[DFT-HSE06] Sc3SbO7 (Cmcm, orthorhombic): net magnetization = 0.00 μB/atom
[DFT-r2SCAN] YHf3N4 (P63/mmc, hexagonal): K0 = 242 GPa
[r²SCAN+rVV10] Y4BiTe7 (P-4m2, tetragonal): heat of formation = -1.34 eV/atom
[r²SCAN+rVV10] CuGa2AsTe2 (I-4m2, tetragonal): largest principal effective mass of holes = 0.49 mₑ, energy separation to the next band at the valence band maximum = 0.00 eV, closest approach in energy of the top valence band to the next lower band around the VBM = 0.00 eV, splitting between the spin-up and spin-down valence band maxima = 0.00 eV
[DFT-r2SCAN] Cu2HgIn2S5 (C2, monoclinic): net magnetization = 0.00 μB/atom
[the Bethe-Salpeter equation for an X-ray absorption spectrum (on r²SCAN's bands)] β-ZrNI: σ_abs at the first N K-edge XAS peak (BSE) = 2.08 Mb
[DFT-r2SCAN] Ag2InAlSe4 (I-4): atomic volume = 26.3 Å³ per atom
[DFT-r2SCAN] Sc3CBi (Pm-3m, cubic): heat of formation = -0.77 eV/atom